La2Pt3AgGe4 (P-4m2) by DFT (r2SCAN) → D(E_F) 0.45 per eV per atom
Au12Zn5Al2 (C2/m) by DFT (r2SCAN) → D(E_F) 0.25 per eV per atom
HfZr3C2Te2 (P3m1) by DFT (r2SCAN) → D(E_F) 0.20 per eV per atom
V-phase Nb4Ni4Si7 by DFT (r2SCAN) → D(E_F) 0.43 per eV per atom
YMg2P2 (P-3m1) by DFT (r2SCAN) → D(E_F) 0.28 per eV per atom
Ti5Si2Te2 (Cmce) by DFT (r2SCAN) → D(E_F) 0.45 per eV per atom
V2ZnC MAX phase by DFT (r2SCAN) → D(E_F) 0.42 per eV per atom
Zr2Ti3Ga4 (P2_1/c) by DFT (r2SCAN) → D(E_F) 0.58 per eV per atom
ScPt2Si2 (P4/nmm) by DFT (r2SCAN) → D(E_F) 0.51 per eV per atom
La4BiSe3 (I4/mmm) by r2SCAN+rVV10 → D(E_F) 0.56 per eV per atom
VNi3Ir (Cm) by DFT (r2SCAN) → D(E_F) 1.06 per eV per atom
Ba4Au2Bi5 (P2/m) by r2SCAN+rVV10 → D(E_F) 0.34 per eV per atom